First-principles data

When TiGeSi in Cmcm is calculated with r2SCAN, the principal plasma energy ratio ħω_p,mid/ħω_p,max is 0.94, the fraction of incident solar radiation absorbed by a flat surface is 47 %, the luminous transmittance in daylight (200 nm film) is 0.00 %, the plasmonic quality factor −ε1/ε2 at 555 nm is 0.00, the reflectance (555 nm) is 51 % and the polarization contrast in reflectance at 555 nm is 12 points.

We ran r2SCAN+rVV10 on WC-type MoC and found that its principal plasma energy ratio ħω_p,mid/ħω_p,max is 1, its fraction of incident solar radiation absorbed by a flat surface is 52 %, its luminous transmittance in daylight (10 nm film) is 20 %, its plasmonic quality factor −ε1/ε2 at 633 nm is 0.00, its reflectance (633 nm) is 47 % and its polarization contrast in reflectance at 633 nm is 7 points.

When RhNi₄La in Cmmm is calculated with r2SCAN, the principal plasma energy ratio ħω_p,mid/ħω_p,max is 0.90, the fraction of incident solar radiation absorbed by a flat surface is 37 %, the luminous transmittance in daylight (10 nm film) is 19 %, the plasmonic quality factor −ε1/ε2 at 633 nm is 0.20, the reflectance (633 nm) is 63 % and the polarization contrast in reflectance at 633 nm is 2 points.

When SnRh₂La₂ in P4/mbm is calculated with r2SCAN, the principal plasma energy ratio ħω_p,mid/ħω_p,max is 0.90, the fraction of incident solar radiation absorbed by a flat surface is 42 %, the luminous transmittance in daylight (10 nm film) is 26 %, the plasmonic quality factor −ε1/ε2 at 800 nm is 0.10, the reflectance (800 nm) is 61 % and the polarization contrast in reflectance at 800 nm is 1 points.

We ran r2SCAN on Pd₆Ca₅Ge₆ in Im3̄m and found that its principal plasma energy ratio ħω_p,mid/ħω_p,max is 1, its fraction of incident solar radiation absorbed by a flat surface is 51 %, its luminous transmittance in daylight (10 nm film) is 26 %, its plasmonic quality factor −ε1/ε2 at 300 nm is 0.127, its reflectance (300 nm) is 41 % and its polarization contrast in reflectance at 300 nm is 0 points.

We ran r2SCAN+rVV10 on Ti2Se in Pnnm and found that its principal plasma energy ratio ħω_p,mid/ħω_p,max is 0.69, its fraction of incident solar radiation absorbed by a flat surface is 44 %, its luminous transmittance in daylight (10 nm film) is 23 %, its plasmonic quality factor −ε1/ε2 at 633 nm is 0.00, its reflectance (633 nm) is 54 % and its polarization contrast in reflectance at 633 nm is 3 points.

We ran r2SCAN on C11b Ni₂Ta and found that its principal plasma energy ratio ħω_p,mid/ħω_p,max is 1, its fraction of incident solar radiation absorbed by a flat surface is 49 %, its luminous transmittance in daylight (10 nm film) is 16 %, its plasmonic quality factor −ε1/ε2 at 350 nm is 0.30, its reflectance (350 nm) is 61 % and its polarization contrast in reflectance at 350 nm is 3 points.

We ran r2SCAN on Ga2As2Te5 in P-3m1 and found that its principal plasma energy ratio ħω_p,mid/ħω_p,max is 1, its fraction of incident solar radiation absorbed by a flat surface is 31 %, its luminous transmittance in daylight (10 nm film) is 13 %, its plasmonic quality factor −ε1/ε2 at 633 nm is 0.39, its reflectance (633 nm) is 69 % and its polarization contrast in reflectance at 633 nm is 4 points.

We ran r2SCAN on Ga₂MoTi₃ in P3̄m1 and found that its principal plasma energy ratio ħω_p,mid/ħω_p,max is 0.86, its fraction of incident solar radiation absorbed by a flat surface is 44 %, its luminous transmittance in daylight (10 nm film) is 15 %, its plasmonic quality factor −ε1/ε2 at 633 nm is 0.00, its reflectance (633 nm) is 57 % and its polarization contrast in reflectance at 633 nm is 6 points.

We ran r2SCAN+rVV10 on GaIn₂Na in Pnma and found that its principal plasma energy ratio ħω_p,mid/ħω_p,max is 0.91, its fraction of incident solar radiation absorbed by a flat surface is 32 %, its luminous transmittance in daylight (10 nm film) is 12 %, its plasmonic quality factor −ε1/ε2 at 633 nm is 0.23, its reflectance (633 nm) is 67 % and its polarization contrast in reflectance at 633 nm is 5 points.

We ran r2SCAN on CoZrScSi₂ in C2/m and found that its principal plasma energy ratio ħω_p,mid/ħω_p,max is 0.84, its fraction of incident solar radiation absorbed by a flat surface is 49 %, its luminous transmittance in daylight (10 nm film) is 26 %, its plasmonic quality factor −ε1/ε2 at 633 nm is 0.00, its reflectance (633 nm) is 48 % and its polarization contrast in reflectance at 633 nm is 3 points.

When Os₂ThSi₂ in I4/mmm is calculated with r2SCAN, the principal plasma energy ratio ħω_p,mid/ħω_p,max is 0.67, the fraction of incident solar radiation absorbed by a flat surface is 52 %, the luminous transmittance in daylight (10 nm film) is 34 %, the plasmonic quality factor −ε1/ε2 at 633 nm is 0.00, the reflectance (633 nm) is 37 % and the polarization contrast in reflectance at 633 nm is 1 points.

When L12 Fe₃Ge is calculated with r2SCAN, the principal plasma energy ratio ħω_p,mid/ħω_p,max is 1, the fraction of incident solar radiation absorbed by a flat surface is 37 %, the luminous transmittance in daylight (10 nm film) is 23 %, the plasmonic quality factor −ε1/ε2 at 300 nm is 0.00, the reflectance (300 nm) is 35 % and the polarization contrast in reflectance at 300 nm is 0 points.

We ran r2SCAN on TaTi₂C₃ in Pnma and found that its principal plasma energy ratio ħω_p,mid/ħω_p,max is 0.95, its fraction of incident solar radiation absorbed by a flat surface is 50 %, its luminous transmittance in daylight (10 nm film) is 35 %, its plasmonic quality factor −ε1/ε2 at 633 nm is 0.00, its reflectance (633 nm) is 35 % and its polarization contrast in reflectance at 633 nm is 0 points.

When HfTe5 in Cmcm is calculated with r2SCAN+rVV10 (remark: only rough, in a semimetal), the principal plasma energy ratio ħω_p,mid/ħω_p,max is 0.96.

We ran r2SCAN+rVV10 on Sc₅SbSe₄ in Immm and found that its principal plasma energy ratio ħω_p,mid/ħω_p,max is 0.93, its fraction of incident solar radiation absorbed by a flat surface is 50 %, its luminous transmittance in daylight (200 nm film) is 0.00 %, its plasmonic quality factor −ε1/ε2 at 555 nm is 0.00, its reflectance (555 nm) is 22 % and its polarization contrast in reflectance at 555 nm is 2 points.